Computed values

Within r2SCAN+rVV10, the (100) surface of tetragonal Sr$_3$P$_2$O (P4/mbm) is found to have a surface energy of 0.87 J/m².
Within DFT-r2SCAN, the (101) surface of tetragonal Cs$_2$Ba$_4$CuZn$_4$Ge$_5$Si$_{24}$ (I-4) is found to have a surface energy of 0.84 J/m².
Within DFT-r2SCAN, the (10-11) surface of hexagonal Ta$_2$Ga$_2$C (P6$_3$/mmc) is found to have a surface energy of 1.89 J/m².
Within DFT-PBEsol, the (0001) surface of hexagonal Ta$_4$GeC$_3$ (P6$_3$/mmc) is found to have a surface energy of 1.94 J/m².
Within DFT-r2SCAN, the (0001) surface of hexagonal ScGa$_3$ (P6$_3$/mmc) is found to have a surface energy of 1.00 J/m².
Within DFT-r2SCAN, the (110) surface of tetragonal Li$_8$MgNi (P4mm) is found to have a surface energy of 0.60 J/m².
The (110) surface of Pb2HfO6 (P2/c) was studied in DFT-r2SCAN, where its surface energy equals 1.16 J/m².
The (001) surface of monoclinic Ga$_2$Ge$_2$O$_7$ (C2/m) was studied in DFT-r2SCAN (remark: perhaps lowered by a distortion), where its surface energy equals 0.95 J/m².
The (110) surface of cubic ordered K$_{0.875}$Na$_{0.125}$ (Fm-3m) was studied in DFT-r2SCAN, where its surface energy equals 0.14 J/m².
Within DFT-r2SCAN, the (0001) surface of rhombohedral Ti$_2$Ag$_2$C (R-3m) is found to have a surface energy of 0.84 J/m².
The (100) surface of orthorhombic SrPoO$_3$ (P2$_1$2$_1$2$_1$) was studied in DFT-r2SCAN, where its surface energy equals 0.62 J/m².
Within DFT-r2SCAN, the (100) surface of triclinic HoWO$_4$Br (P-1) (remark: perhaps lowered by a distortion) is found to have a surface energy of 0.71 J/m².
The (013) surface of TaCoB (Pnma) was studied in DFT-r2SCAN, where its surface energy equals 3.30 J/m².
Within DFT-r2SCAN, the (131) surface of Y2Ni4Ga3 (Cmce) (no spin) is found to have a surface energy of 1.52 J/m².
Within DFT-r2SCAN, the (31-1) surface of monoclinic W$_4$IrB$_4$ (C2/m) is found to have a surface energy of 2.46 J/m².
The (100) surface of orthorhombic Mg$_2$TlSn$_2$As$_5$ (C222) was studied in r2SCAN+rVV10 (remark: may be polar), where its surface energy equals 0.76 J/m².